{"formula": "MoP2", "sg": "Cmc21", "case": "uniaxially strained by -1.5% along [100]", "xc": "HSE12s", "volume [Å3/atom]": 14.2}
{"formula": "BaSr3AsGe3", "sg": "Pmm2", "xc": "PBEsol", "formation enthalpy [eV per atom]": -0.71}
{"formula": "CaZnSi", "sg": "C2/m", "xc": "N12", "density of states within about 0.2 eV of the Fermi energy [states/eV per atom]": 0.316}
{"formula": "NbW4Mo", "sg": "C2/m", "case": "-3% uniaxial strain along [010]", "xc": "PBEsol", "volume [Å3/atom]": 15.7}
{"formula": "BiSb3Se4Te2", "sg": "Cm", "xc": "vdW-DF2", "formation enthalpy [eV per atom]": -0.24}
{"formula": "SrCu2O2", "sg": "I41/amd", "case": "-1.6% uniaxial strain along [110]", "xc": "HSE06", "calculated min. direct gap [eV]": 3.076, "measured": "SrCu2O2 (I41/amd): band gap 3.2 eV (p-type)"}
{"formula": "CaAgZnAl2", "sg": "Imm2", "xc": "PBEsol", "remark": "without LO-TO splitting", "highest Γ-point phonon frequency [cm⁻¹]": 332}
{"formula": "RbMgAsBr3Cl3", "sg": "P1", "xc": "r2SCAN", "formation enthalpy [eV per atom]": -1.46}
{"formula": "alpha-PbO2-type GeO2", "sg": "Pbcn", "case": "+1.5% biaxial strain parallel to (001), zero out-of-plane strain", "xc": "r2SCAN", "energy difference ΔE with respect to the unstrained lattice [meV atom⁻¹]": 7.267, "average of the two in-plane principal stresses (tension taken as positive) [GPa]": 8.171}
{"formula": "BaMg2O3", "sg": "Immm", "case": "under 12 GPa pressure", "xc": "r2SCAN", "lattice parameter a [Å]": 3.495, "lattice parameter b [Å]": 4.069, "c-axis length [Å]": 10.24, "volumetric mass density [g/cc]": 5.335, "average distance from each atom to its closest neighbor [Å]": 2.090, "d_min(Mg–first shell) [Å]": 1.958}
{"formula": "Pt2AgAu", "sg": "P2/m", "case": "biaxial ε_∥ = +1%, (001) plane", "xc": "r2SCAN", "lattice parameter a [Å]": 4.910, "lattice parameter b [Å]": 2.831, "c-axis length [Å]": 4.966, "volumetric mass density [g/cc]": 17.69, "average distance from each atom to its closest neighbor [Å]": 2.831, "d_min(Ag–first shell) [Å]": 2.831}
{"formula": "BaCaAg2As2", "sg": "P-3m1", "case": "+2% biaxial strain in the (11-20) plane, other dimensions held", "xc": "PBEsol", "energy difference ΔE with respect to the unstrained lattice [meV atom⁻¹]": 6.997, "average of the two in-plane principal stresses (tension taken as positive) [GPa]": 2.329}
{"formula": "Cd3BeSeTe3", "sg": "Pmm2", "xc": "r²SCAN-L", "hole conductivity effective mass (directional harmonic mean) [m0]": 0.261}
{"formula": "Na2LiRhCl6", "sg": "R3", "xc": "r²SCAN+rVV10+SOC", "remark": "doubtful", "hole conductivity effective mass (directional harmonic mean) [m0]": 5.452}
{"formula": "InGa2Al3N6", "sg": "P3m1", "xc": "optB88-vdW", "volume [Å3/atom]": 11.9}
{"formula": "CrB-type YSi", "sg": "Cmcm", "case": "+0.8% uniaxial strain along [100]", "xc": "AM05", "calculated energy band gap [eV]": 0.00, "measured": "unstrained YSi (Cmcm): band gap 0 eV (metallic, no gap)"}